First-principles data

rev-vdW-DF2 run on Zr3Al [Pm-3m] finished: isotropic shear modulus = 56.8 GPa, E (polycrystalline average) = 144 GPa, isotropic Poisson's ratio = 0.268, elastic constant C11 = 152 GPa, elastic constant C12 = 79.2 GPa, elastic constant C13 = 79.2 GPa; vs measured: Young's modulus 135 GPa (L1_2)
revPBE run on YbAgGe [P-62m] finished: K_0 = 60 GPa